Simulation summary

Crystal & Symmetry & System & Theory & Remark & Result \\
\hline
missing O atom with added H near the Al$_{2}$O$_{3}$-on-As-terminated-In$_{0.5}$Ga$_{0.5}$As(001) interface & - & located 1.0 Å into the amorphous Al$_{2}$O$_{3}$ film from interface 1, the upper As-terminated (001) In$_{0.5}$Ga$_{0.5}$As surface & HSE06 & one site in one model; shallow levels aren't counted & q(E$_{F}$ = E$_{VBM}$), In$_{0.5}$Ga$_{0.5}$As 1 e; charge state with the lowest formation energy for E$_{F}$ at the CBM of In$_{0.5}$Ga$_{0.5}$As -1 e \\
3C-carborundum & - & substitutional tungsten on the silicon site, 3C polytype, charge 0, spin 1, about Td symmetry, nucleus: C with 3 Si at 1.87 Å and 1 W at 2.03 Å, 2.03 Å from the atom with the most spin, mean of 4 alike & HSE06 & - & smallest-magnitude principal component of the carbon-13 HFC tensor -13.8 MHz; intermediate-magnitude principal value of the ¹³C hyperfine tensor -13.8 MHz; largest-magnitude principal component of the carbon-13 HFC tensor -14.4 MHz; core-polarization contribution to the ¹³C isotropic hyperfine coupling constant 1.24 MHz \\
amorphous In-Ga-Zn oxide (In:Ga:Zn = 2:3:1) & - & O atom (bonded to 2 In, 1 Ga and 1 Zn; 3.08 Å from the defect) at an O vacancy (charge 0; the missing O was bonded to 1 In and 2 Ga; nearest metals In at 1.6 Å, Ga at 1.8 Å, Ga at 2.1 Å, In at 2.9 Å and In at 3.6 Å) & r2SCAN & such values missed their lab check; a learned potential made the glass; the sign means little, as η is near 1 & ¹⁷O QCC (C_Q) 2.25 MHz; asymmetry parameter η of the electric field gradient tensor 0.95 \\
bare, unpassivated amorphous HfO$_{2}$ & - & Cl atom (bonded to Hf of the surface) of reacted SiMe3Cl (split into C3H9Si (on O) and Cl (on Hf)), adsorbate coverage of 0.84 per nm² & PBEsol ΔSCF on r²SCAN+rVV10 geometries & not checked against measurements; one small patch, and a learned potential made the glass; other products may be lower & ΔBE(Cl 2p3/2) relative to gas-phase (CH3)3SiCl (Cl bonded to Si) -1.70 eV \\
ordered Ga$_{0.5}$Al$_{0.5}$Sb & P$\bar{4}$m2 & substitutional zirconium on the gallium site, atomically ordered alloy & r²SCAN+rVV10 & - & no. of unpaired electrons for defect charge +1 0.0; no. of unpaired electrons for defect charge 0 1; local magnetic moment on the Zr atom in charge state 0, within its PAW sphere 0.55 Bohr magnetons \\
otherwise hydrogen-covered silicon (001)-(2×1) surface with SB steps in the nonrebonded configuration & - & reaction Si3H8(g) → SiH(SiH3)2* + H* (dissociative adsorption) at two neighbouring atoms of a step's edge (bare Si and bare Si), cell cross-section 4.73 nm² parallel to the surface & r²SCAN+rVV10 & this method missed its lab check on barriers; a spin crossing wasn't calculated; its electronic state is in doubt & forward reaction barrier from the adsorbed state 0.47 eV; relative energy of the transition state (zero = separated reactants) 0.00 eV; reverse activation barrier with an intermediate as starting state 2.48 eV; E$_{a}$,overall (largest energy increase from any state to a later one) 0.47 eV \\
Pca2_1 Hf$_{0.5}$Zr$_{0.5}$O$_{2}$ (001) slab in vacuum (6 cation layers) & - & polar c axis, alternating Hf and Zr planes, 1×2 supercell, 1 OH⁻ adsorbed on the positive surface and 1 H⁺ on the negative surface per 53 Å² cell & r²SCAN+rVV10 & not checked against measurements; includes the effect of the field from its faces' net charge; rough, as the bare film leaves this phase & energy of reaction of the pristine film with H$_{2}$O, per charge pair formed on its faces (negative if exothermic) -0.119 eV \\
reaction HCOOH* → HCO* + OH* on Rh(211) precovered with 1.7 (MeCp) per nm² & - & 1.78 nm² of surface per periodic cell & rev-vdW-DF2 & this method missed its lab check on clean surfaces' barriers; the layer has a lower arrangement that the search missed & forward activation barrier from the adsorbed reactant 0.54 eV \\
ordered AlSb$_{0.125}$As$_{0.875}$ & F$\bar{4}$3m & phosphorus in an interstitial position, atomically ordered alloy, growth limit most favourable to defect formation, phosphorus chemical potential of -0.95 eV measured from the element & r²SCAN with HSE06 band edges & a lower state may be missing; not checked against measurements & defect formation energy of the +2 charge state for E$_{F}$ at the valence band edge 3.22 eV; defect formation energy of the +1 charge state for E$_{F}$ at the valence band edge 3.06 eV; defect formation energy of the -1 charge state for E$_{F}$ at the valence band edge 4.78 eV \\
Si$_{2}$H$_{6}$ adsorbed on the Co/Si-terminated (100) surface of CoSi precovered with 3.2 Me-amd per nm² & - & 1.56 nm² cell, Me-amd: N,N'-dimethylacetamidinate & rev-vdW-DF2 & it may split as it lands; the layer has a lower arrangement that the search missed & q$_{ads}$ (Bader) -0.23 e; work function shift upon adsorption 0.22 eV; highest-frequency harmonic mode of the adsorbate 2198 1/cm \\
the reaction Ni(dmap)2* → Ni(CH3N(CH3)CH2C(CH3)O)(dmap)* + H* on Al/Ni-terminated NiAl(110) precovered with 4.9 Al(CH3) per nm² & - & 1.64 nm² cell, dmap: 1-dimethylamino-2-propoxide & rev-vdW-DF2 & this method missed its lab check on clean surfaces' barriers; close to its periodic image, so may depend on the cell's size; the barrier may be too high, as the path starts above the reactants' lowest state & transition-state energy relative to the separately adsorbed products 0.78 eV \\
m-zirconium(IV) oxide & - & calcium–tantalum defect pair (Ca$_{\mathrm{Zr}}$–Ta$_{\mathrm{Zr}}$), charge -2, spin 1/2, about C1 symmetry, nucleus: Zr with 7 O at 1.98 to 2.34 Å, 3.9 Å from the atom with the most spin & DD-PBE0 on HSE06 geometries & hardly checked against measurements for such a metal; the isotropic part is numerically unsure by about 3 MHz; the isotropic part lacks core polarization & ⁹¹Zr isotropic hyperfine coupling constant 7.11 MHz \\
gas-phase ligand exchange Ir(EtCp)(CO)2 + AlH3 → IrH(CO)2 + AlH2(EtCp) & - & - & transition-state theory with Eckart tunneling on PBE0-D3(BJ)//ωB97X-D3(BJ) & not checked against measurements; in ωB97M-V at 300 °C it's limited by the products' separation, so only an upper bound; one step's saddle wasn't found in DFT & log₁₀[k$_{∞}$(100 °C)/(cm³ molec⁻¹ s⁻¹)] -22.4; log₁₀[k$_{∞}$(200 °C)/(cm³ molec⁻¹ s⁻¹)] -19.1; log₁₀[k$_{∞}$(300 °C)/(cm³ molec⁻¹ s⁻¹)] -17.0; log₁₀[k$_{∞}$(400 °C)/(cm³ molec⁻¹ s⁻¹)] -16.1 \\
the gas-phase abstraction ScBr3 + GeH3 → ScBr2 + GeH3Br & - & - & CCSD(T)//ωB97X-D3(BJ) & the same calculation in ωB97M-V missed its lab check on activation energies; the saddle lies below the separated products; a lower saddle may exist; its basis overbinds saddles with such heavy atoms, so the barrier is probably too low & activation enthalpy at 298 K relative to the separated reactants on the doublet surface 2.9 kJ mol⁻¹ \\
a-InGaO (In:Ga = 1:2) & - & O atom (bonded to 1 In and 2 Ga; 2.43 Å from the defect) at an O vacancy holding one H (charge +1; as H on metal; the missing O was bonded to 2 In and 2 Ga; nearest metals Ga at 1.9 Å, In at 2.1 Å, In at 2.3 Å, Ga at 2.5 Å and Ga at 3.7 Å) & LAK on r²SCAN geometries & such values missed their lab check; a learned potential made the glass; the structure isn't a minimum in HSE06 & ¹⁷O QCC (C_Q) 4.94 MHz \\
bare Ge(100), with buckled dimers (p(2×2)) & - & N atom (bonded to 2 C and Zr, and to Ge of the surface; one of 2 alike) of intact adsorbed Zr(NMe2)4, coverage 0.78 per nm² & PBEsol ΔSCF on r²SCAN+rVV10 geometries & its lab check passed, but had no case like this & N 1s BE (vs. E$_{vac}$ of the adsorbate-free surface, one-point calibration to experiment) 403.76 eV \\